Calculated properties

Task: estimate the LAK ΔSCF on r2SCAN geometries result for a Ga atom (neighbours O at 1.83, 1.92 and 1.92 Å; H at 1.53 Å; nearest metal Ga at 2.73 Å; 1.53 Å from the defect) at interstitial H (charge -1; as H on metal; nearest metals Ga at 1.5 Å, Ga at 2.5 Å, Zn at 2.8 Å, Ga at 3.3 Å and Ga at 3.4 Å) in a-InGaZnO4 (low density, 5.53 g/cc) (remark: not checked against measurements; a learned potential made the glass; usually not the lowest form at this charge; includes a lasting rearrangement of the glass; without the cell's charged background, about 0.2 eV higher per unit of positive charge).
Answer: Ga 2p core-level shift (CLS) from the mean Ga binding energy in the pristine film -0.16 eV

Q: What does ωB97M-V//PBE0-D3(BJ) give for the gas-phase reaction Ir(Me-amd)(CO)2 → Ir(Me-amd)(CO) + CO (Me-amd: N,N'-dimethylacetamidinate) (remark: not checked against measurements)?
A: The reaction enthalpy at 298 K is 263.0 kJ/mol.

Q: What does BEEF-vdW on rev-vdW-DF2 geometries give for an ordered monolayer of the alkene C14H25F3 (Si-H* + R-CH=CH2 → Si-CH2CH2R*, R = 12,12,12-trifluorododecyl) on 2×1 reconstruction of Si(100) with one H at each end of every dimer (packing density 3.38 molecules/nm², 2 per supercell) (remark: this kind of calculation missed its lab check; such changes were mostly too negative)?
A: The work function shift ΔΦ on coating (vacuum-level step, excluding band bending) is 0.51 eV.

Task: estimate the ωB97M-V//ωB97X-D3(BJ) result for gaseous RhCp(NCMe) (name: (acetonitrile)(cyclopentadienyl)rhodium) (remark: not checked against measurements).
Answer: vertical ionization potential 5.79 eV and adiabatic ionisation energy 5.55 eV

Q: What does PBEsol ΔSCF on r2SCAN+rVV10 geometries give for a Si atom (in H8NSi3; bonded to 3 H and N; Si-N 1.72 Å) of reacted trisilylamine (split into H8NSi3 (on Ge) and H (on Ge)) on unpassivated germanium (100) in the p(2×2) tilted-dimer structure (adsorbed at a surface density of 0.78 × 10¹⁴ per cm²) (remark: its lab check passed, but had no case like this; other products may be lower)?
A: The Si 2p3/2 BE (vs. E_vac of the adsorbate-free surface, one-point calibration to experiment) is 106.01 eV.

Q: What does LAK on r2SCAN geometries give for 3C-SiC (F-43m) with Te on 0.926% of the C sites (4.5×10²⁰ cm⁻³) (periodic array of neutral dopants, at the undoped r2SCAN lattice, no spin-orbit coupling) (remark: the same calculation in HSE06 missed its lab check)?
A: The rigid-band electron optical effective mass of the undoped host at equal carrier density is 0.358 m0 and the bare plasma frequency ωp of the pristine host under rigid-band n-type doping to the same carrier density is 1.86 eV.

Task: estimate the HSE06 on r2SCAN+rVV10 geometries result for a freestanding (100)-oriented antipolar Pbca HfO2 thin film with a thickness of 6 cation layers (hkl in the 10.0 × 5.2 × 5.0 Å cell setting, 2 NH3/26 Å² adsorbed on each face) (remark: not checked against measurements; the lowest empty level may be a vacuum state; sensitive to the arrangement of H; the k-mesh can miss a band edge).
Answer: average electron affinity (EA) of the top and bottom surfaces 0.64 eV and calculated bandgap (counting any surface states) 4.83 eV

Task: estimate the PBE0-D3(BJ)//ωB97X-D3(BJ) result for gaseous RuOBr⁻ (quintet, anion of: bromooxoruthenium) (remark: the singlet is spin-contaminated, so the true gap may differ much).
Answer: E(singlet) − E(quintet) 0.56 eV

Task: estimate the ωB97M-V//ωB97X-D3(BJ) result for the gas-phase dissociative ionization e⁻ + ZnEt2(NHMe2) → ZnEt2 + HNMe2⁺ + 2 e⁻ (remark: not checked against measurements).
Answer: 0 K thermochemical threshold energy 8.64 eV

Task: estimate the r2SCAN on r2SCAN+rVV10 geometries result for an N atom (in C12H34N4Zr; bonded to 2 C and Zr; one of 2 alike) of reacted Zr(NEtMe)4 (turned into C12H34N4Zr (with H2 from the slab, on O)) on α-cristobalite SiO2(101) with 4.9 Q³ silanols/nm² (adsorbed at a surface density of 0.61 × 10¹⁴ per cm²) (remark: other products may be lower).
Answer: initial-state Bader charge of N (no core hole) -1.31 e, N Bader charge (core-hole state, incl. hole charge) -1.21 e, screening electrons gained by the adsorbate with the core hole (Bader count, which overstates charge transfer) 0.11 and highest minus lowest initial-state N 1s core-level shift (CLS) among like atoms 0.14 eV

Q: What does DFT (r2SCAN) give for the fcc Rh(111) / C49 ZrSi2(001) junction (listed from the bottom up, matched at 17:4 surface cells, strained by up to 2.2%, each crystal's close-packed rows turned from the last one's by 11°) (remark: an idealized interface)?
A: The areal Bader charge density of the bottom Rh is -6.3 e/nm² and the net Bader charge per unit area on the top ZrSi2 is 6.3 e/nm².

Task: estimate the a collision-limit estimate on ωB97M-V//PBE0-D3(BJ) with Lindemann falloff result for the gas-phase reaction Ir(hfac)(CO)2 → Ir(hfac)(CO) + CO (hfac: hexafluoroacetylacetonate) (remark: not checked against measurements).
Answer: log10 of the upper-bound rate coefficient in s⁻¹ (300 °C, 100 Pa N2 buffer gas) -6.6